First-principles data

Li₃InAl₂S₆ (space group I4̄) | PET-MAD-S 1.6 (machine-learned potential) | isotropic shear modulus μ (Hill approximation) 21.97 GPa | aggregate Young's modulus Y (VRH) 56.66 GPa | elastic tensor component C11 62.07 GPa | elastic tensor component C12 30.33 GPa | elastic tensor component C13 38.86 GPa | elastic tensor component C33 65.50 GPa
Cd₃Al₃SbAs₂Se₃ (space group Cm) | PET-MAD-S 1.6 (machine-learned potential) | isotropic shear modulus μ (Hill approximation) 25.47 GPa | aggregate Young's modulus Y (VRH) 66.22 GPa | maximum phonon frequency at Γ (simulation cell) 338.1 1/cm | mixing energy relative to CdAlAsSe and CdAlSbSe in the R3m structure 1.499 meV/atom | VRH Poisson's ratio 0.300 | longitudinal wave speed c_L in a polycrystal 4.298 km s⁻¹
AlInGa₄P₄Sb₂ (space group C2) | B3LYP | isotropic shear modulus μ (Hill approximation) 41.88 GPa | aggregate Young's modulus Y (VRH) 102.5 GPa | maximum phonon frequency at Γ (simulation cell) 387.2 1/cm | VRH Poisson's ratio 0.224 | empirical Vickers hardness estimate 6.323 GPa | longitudinal wave speed c_L in a polycrystal 5.181 km s⁻¹
Ag₃BiTe₄ (space group I4/mmm) | PET-OMat-S (machine-learned potential) | isotropic shear modulus μ (Hill approximation) 17.52 GPa | aggregate Young's modulus Y (VRH) 47.24 GPa | elastic tensor component C11 101.5 GPa | elastic tensor component C12 23.29 GPa | elastic tensor component C13 24.06 GPa | elastic tensor component C33 123.5 GPa
CsMgSb (space group P4/nmm) | PET-OMat-S+D3(BJ) (machine-learned potential) | isotropic shear modulus μ (Hill approximation) 12.22 GPa | aggregate Young's modulus Y (VRH) 30.63 GPa | elastic tensor component C11 45.24 GPa | elastic tensor component C12 9.30 GPa | elastic tensor component C13 12.81 GPa | elastic tensor component C33 28.82 GPa
BaIn₄GeSi₂ (space group P4/mmm) | PET-OMat-S (machine-learned potential) (remark: doubtful: it relaxed to a cell whose proportions differ from the given one's by over 8%) | isotropic shear modulus μ (Hill approximation) 6.93 GPa | aggregate Young's modulus Y (VRH) 19.47 GPa | elastic tensor component C11 42.03 GPa | elastic tensor component C12 26.95 GPa | elastic tensor component C13 31.63 GPa | elastic tensor component C33 44.62 GPa
Sc₂Hf₂BiSb (space group I4mm) | PET-OMat-S (machine-learned potential) | isotropic shear modulus μ (Hill approximation) 30.87 GPa | aggregate Young's modulus Y (VRH) 82.31 GPa | elastic tensor component C11 111.6 GPa | elastic tensor component C12 72.06 GPa | elastic tensor component C13 58.33 GPa | elastic tensor component C33 140.8 GPa
NaTaOCl₄ (space group C2) | rVV10 | isotropic shear modulus μ (Hill approximation) 10.29 GPa | aggregate Young's modulus Y (VRH) 27.13 GPa | VRH Poisson's ratio 0.318